With r²SCAN, we obtain for EuYSi4N7 in P6_3mc a B0 of 185 GPa.

Calculations on SrCuBi in P6_3/mmc with PBEsol yield a B0 of 47 GPa.

Calculations on SrGd2O4 in Pnma with HSE06 yield a calculated minimum vertical gap between the valence and conduction bands of 5.07 eV and a calculated band gap with SOC of 5.04 eV.

Calculations on the (10-10) surface of Zr5Pb3 in P6_3/mcm with r²SCAN yield an E_vac − EF of 4.21 eV.

Calculations on the (10-10) surface of Nb2Co3Ga in P63/mmc with r²SCAN yield an E_vac − EF of 4.53 eV.

Calculations on Sc2Os12P7 in P-6 with r²SCAN yield a volume per atom of 14.2 Å³/atom.

With r²SCAN+rVV10, we obtain for the (0001) surface of Ga4Se3S in P6_3mc a surface energy per unit area of 0.13 J/m².

With r²SCAN+U, we obtain for usovite-type Ba2CaCuV2F14 a density of 4.52 g cm⁻³ and a decomposition energy ΔEd (compound minus competing phases) of -5 meV/atom.

With r²SCAN, we obtain for VW3 in Fm-3m a volume per atom of 15.2 Å³/atom.

With r²SCAN, we obtain for the (10-1) surface of Ba2CuO2I in P2_1/m a surface energy per unit area of 0.33 J/m².

With Eliashberg theory (on r²SCAN's linear response, with PBEsol's spin-orbit correction), we obtain for Sc4Sb3Te in Cmmm a Sommerfeld coefficient γ (r2SCAN, SOC-corrected where applicable) of 6.58 mJ/(mol K²), a superconducting transition temperature from anisotropic Eliashberg theory in r2SCAN, including any correction for spin-orbit coupling of 0.0 K, a λep (r2SCAN, with any SOC correction) of 0.17, a r2SCAN-based isotropic Migdal–Eliashberg critical temperature corrected for spin-orbit interaction where applicable of 0.0 K, an electron–phonon coupling constant times mean square phonon energy of 72.5 meV² and an Allen-Dynes logarithmic average frequency ωln (r2SCAN, any SOC correction included) of 18.4 meV.

With Boltzmann equation in r²SCAN+rVV10, with Te's mass set to 64, we obtain for La2GaTe in Cmcm (temperature: 300, mass of: Te, mass: 64.0) (remark: without scattering by electrons or spins; metallic, and in good metals electrons carry most of the heat; the lattice part leaves out scattering by electrons, so may be too high) a phonon thermal conductivity along the b axis at T = 300 K from r²SCAN Boltzmann transport calculations with the mass of one atomic species modified of 2.47 W m-1 K-1 and a c-axis lattice thermal conductivity at 300 K from the Boltzmann transport equation in r2SCAN with the atomic mass of one element altered of 5.60 W m-1 K-1.

With r²SCAN, we obtain for ZrNbSn in I4/mmm a ratio of the two largest principal plasma energies (smaller/larger) of 1, a solar absorptance αs (flat surface) of 44 %, a visible light transmittance of a film 200 nm thick of 0.00 %, a −ε1/ε2 at 555 nm of 0.01, a reflectance at 555 nm of 53 % and a reflectance contrast between polarisations at 555 nm of 2 points.

With r²SCAN, for the best-conducting or the mean polarisation, we obtain for Ta2Se in P4/nmm (remark: above a zero of ε1 at 0.87 eV that is too damped to count) an energy of the first plasmon for the polarisation of highest conductivity or averaged over polarisations of 22.11 eV.

With r²SCAN, we obtain for the (110) surface of Hf6Zr3N in Cmc2_1 a surface energy per unit area of 1.98 J/m².

With derived from AMSET without the carriers' screening of phonons (r²SCAN's bands fitted to HSE06's, with spin-orbit coupling), and from the phonons' Boltzmann equation (r²SCAN+rVV10), we obtain for KCuSe in P6_3/mmc a p-type zT_max at 600 K with κ_lat extrapolated from 300 K of 0.405.